DFT results

compound & case & functional & remark & result \\
\hline
amorphous In-Ga-Zn oxide (In:Ga:Zn = 3:1:2) & In atom (neighbours O at 2.04, 2.15, 2.16 and 2.28 Å; H at 1.86 Å; nearest metal Ga at 3.23 Å; 1.86 Å from the defect) at an O vacancy holding two H (charge 0; as two H on metals; the missing O was bonded to 2 In, 1 Ga and 1 Zn; nearest metals In at 2.0 Å, In at 2.2 Å, Ga at 2.3 Å, Zn at 2.8 Å and Ga at 3.3 Å) & LAK on r2SCAN geometries & such values missed their lab check, which had only other elements; a learned potential made the glass; includes a lasting rearrangement of the glass & ¹¹⁵In quadrupolar coupling constant C_Q 165 MHz; electric field gradient asymmetry parameter 0.32 \\
amorphous multicomponent oxide with In, Ga and Zn cations in a mole ratio of 2:1:2 & In atom (bonded to 4 O; to 5 O without the defect; 2.44 Å from the defect) at an O vacancy (charge +2; the missing O was bonded to 2 In, 1 Ga and 1 Zn; nearest metals Ga at 2.1 Å, Zn at 2.4 Å, In at 2.4 Å, In at 2.7 Å and Ga at 3.0 Å) & HSE06 on r2SCAN geometries & such values missed their lab check, which had only other elements; a learned potential made the glass; includes a lasting rearrangement of the glass & ¹¹⁵In quadrupolar coupling constant C_Q 245 MHz \\
a-InGaO (In:Ga = 3:1) & In atom (bonded to 6 O; 2.66 Å from the defect) at interstitial H (charge -1; as a hydroxyl; nearest metals Ga at 2.4 Å, In at 2.4 Å, In at 2.5 Å, In at 2.7 Å and In at 3.5 Å) & HSE06 on r2SCAN geometries & such values missed their lab check, which had only other elements; a learned potential made the glass; metals trap two of the electrons, and in HSE06 such forms are almost never as stable as charge +1; includes a lasting rearrangement of the glass & ¹¹⁵In quadrupolar coupling constant C_Q 214 MHz \\
a-InGaO (In:Ga = 2:1) & In atom (bonded to 5 O; to 6 O without the defect; 2.54 Å from the defect) at an O vacancy holding one H (charge +1; as H on metal; the missing O was bonded to 4 In; nearest metals In at 2.1 Å, In at 2.1 Å, In at 2.4 Å, In at 2.5 Å and Ga at 3.4 Å) & HSE06 on r2SCAN geometries & such values missed their lab check, which had only other elements; a learned potential made the glass & ¹¹⁵In quadrupolar coupling constant C_Q 335 MHz \\
a-InZnO (In:Zn = 2:1) & In atom (bonded to 6 O and 1 H; to 6 O without the defect; 2.06 Å from the defect) at an O vacancy with one H 2.7 Å away (charge -1; as H on metal; the missing O was bonded to 3 In and 1 Zn; the metals nearest to the vacant site are In at 1.5 Å, In at 2.1 Å, Zn at 2.2 Å, In at 2.4 Å and In at 3.7 Å) & DFT (r2SCAN) & such values missed their lab check, which had only other elements; a learned potential made the glass; it may ionize in a larger cell; metals trap two of the electrons, and in HSE06 such forms are almost never as stable as charge +1 & ¹¹⁵In quadrupolar coupling constant C_Q -168 MHz; electric field gradient asymmetry parameter 0.73 \\
amorphous In-Ga-Zn oxide (In:Ga:Zn = 3:1:1) & In atom (bonded to 5 O at 2.06 to 2.18 Å), defect-free, quenched sample 6 & r2SCAN with semicore states & such values missed their lab check, which had only other elements; a learned potential made the glass & ¹¹⁵In quadrupolar coupling constant C_Q 121 MHz \\
amorphous multicomponent oxide with In, Ga and Zn cations in a mole ratio of 4:1:1 & In atom (with a share of the trapped electrons; neighbours O at 2.12, 2.19, 2.24 and 2.30 Å; nearest metal Zn at 2.99 Å; 5.56 Å from the defect) at interstitial H (charge -1; as a hydroxyl; nearest metals In at 2.4 Å, Ga at 2.5 Å, In at 2.5 Å, In at 2.6 Å and Zn at 2.7 Å) & DFT (r2SCAN) & such values missed their lab check, which had only other elements; a learned potential made the glass; it may ionize in a larger cell; metals trap two of the electrons, and in HSE06 such forms are almost never as stable as charge +1; includes a lasting rearrangement of the glass & ¹¹⁵In quadrupolar coupling constant C_Q 278 MHz; electric field gradient asymmetry parameter 0.35 \\
amorphous In-Ga-Zn oxide (In:Ga:Zn = 5:1:3) & In atom (bonded to 5 O; 3.52 Å from the defect) at an O vacancy (charge 0; the missing O was bonded to 2 In and 2 Zn; nearest metals Zn at 1.5 Å, In at 1.9 Å, In at 2.0 Å, Zn at 2.9 Å and Zn at 3.5 Å) & DFT (r2SCAN) & such values missed their lab check, which had only other elements; a learned potential made the glass; the structure isn't a minimum in HSE06; the sign means little, as η is near 1 & ¹¹⁵In quadrupolar coupling constant C_Q -147 MHz; electric field gradient asymmetry parameter 0.97 \\
a-InGaO (In:Ga = 1:2) & In atom (bonded to 5 O; 3.50 Å from the defect) at an O vacancy (charge +2; the missing O was bonded to 3 Ga; nearest metals Ga at 1.9 Å, Ga at 2.1 Å, Ga at 2.4 Å, Ga at 3.1 Å and In at 3.3 Å) & LAK on r2SCAN geometries & such values missed their lab check, which had only other elements; a learned potential made the glass & ¹¹⁵In quadrupolar coupling constant C_Q 208 MHz \\
a-InZnO (In:Zn = 1:5) & In atom (bonded to 5 O; 3.20 Å from the defect) at an O vacancy with one H 2.6 Å away (charge +1; as H on metal; the missing O was bonded to 1 In and 3 Zn; the metals nearest to the vacant site are Zn at 2.4 Å, Zn at 2.6 Å, Zn at 2.7 Å, In at 2.9 Å and Zn at 3.1 Å) & LAK on r2SCAN geometries & such values missed their lab check, which had only other elements; a learned potential made the glass; includes a lasting rearrangement of the glass & ¹¹⁵In quadrupolar coupling constant C_Q -194 MHz \\
amorphous multicomponent oxide with In, Ga and Zn cations in a mole ratio of 3:2:1 & In atom (bonded to 5 O; 2.55 Å from the defect) at an O vacancy (charge +2; the missing O was bonded to 2 In, 1 Ga and 1 Zn; nearest metals In at 2.4 Å, In at 2.5 Å, Ga at 2.6 Å, Zn at 2.9 Å and Zn at 3.0 Å) & HSE06 on r2SCAN geometries & such values missed their lab check, which had only other elements; a learned potential made the glass & ¹¹⁵In quadrupolar coupling constant C_Q -290 MHz \\
amorphous multicomponent oxide with In, Ga and Zn cations in a mole ratio of 2:3:1 & In atom (with a share of the trapped electrons; neighbours O at 2.10, 2.10, 2.29, 2.42 and 2.51 Å; nearest metal In at 2.88 Å; 3.04 Å from the defect) at interstitial H (charge -1; as a hydroxyl; nearest metals Ga at 2.5 Å, In at 2.6 Å, In at 2.7 Å, In at 3.0 Å and In at 3.2 Å) & HSE06 on r2SCAN geometries & such values missed their lab check, which had only other elements; a learned potential made the glass; it may ionize in a larger cell; metals trap two of the electrons, and in HSE06 such forms are almost never as stable as charge +1; the sign means little, as η is near 1 & ¹¹⁵In quadrupolar coupling constant C_Q 269 MHz; electric field gradient asymmetry parameter 0.88 \\
a-InZnO (In:Zn = 5:1) & In atom (bonded to 5 O; to 4 O without the defect; 2.68 Å from the defect) at interstitial H (charge -1; as a hydroxyl; nearest metals Zn at 2.3 Å, Zn at 2.6 Å, In at 2.7 Å, In at 2.7 Å and In at 3.0 Å) & HSE06 on r2SCAN geometries & such values missed their lab check, which had only other elements; a learned potential made the glass; it may ionize in a larger cell; metals trap two of the electrons, and in HSE06 such forms are almost never as stable as charge +1; includes a lasting rearrangement of the glass & ¹¹⁵In quadrupolar coupling constant C_Q 368 MHz \\
a-InZnO (In:Zn = 1:2) & In atom (bonded to 5 O; to 4 O without the defect; 2.98 Å from the defect) at an O vacancy holding one H (charge +1; as H on metal; the missing O was bonded to 1 In and 3 Zn; nearest metals Zn at 1.9 Å, Zn at 1.9 Å, In at 2.4 Å, Zn at 2.8 Å and In at 3.0 Å) & DFT (r2SCAN) & such values missed their lab check, which had only other elements; a learned potential made the glass; includes a lasting rearrangement of the glass & ¹¹⁵In quadrupolar coupling constant C_Q -283 MHz; electric field gradient asymmetry parameter 0.42 \\
amorphous multicomponent oxide with In, Ga and Zn cations in a mole ratio of 10:1:1 & In atom (neighbours O at 2.08, 2.10, 2.17, 2.19 and 2.23 Å; nearest metal Zn at 3.15 Å; 2.33 Å from the defect) at an O vacancy (charge +2; the missing O was bonded to 2 In and 1 Zn; nearest metals Zn at 1.9 Å, In at 2.2 Å, In at 2.3 Å, In at 3.2 Å and In at 3.5 Å) & DFT (r2SCAN) & such values missed their lab check, which had only other elements; a learned potential made the glass & ¹¹⁵In quadrupolar coupling constant C_Q 220 MHz; electric field gradient asymmetry parameter 0.32 \\
amorphous In$_{2}$O$_{3}$ (a-In$_{2}$O$_{3}$) & In atom (bonded to 5 O; 3.44 Å from the defect) at interstitial H (charge +1; as a hydroxyl; nearest metals In at 2.4 Å, In at 2.6 Å, In at 2.7 Å, In at 2.9 Å and In at 3.0 Å) & DFT (r2SCAN) & such values missed their lab check, which had only other elements; a learned potential made the glass & ¹¹⁵In quadrupolar coupling constant C_Q 228 MHz; electric field gradient asymmetry parameter 0.54 \\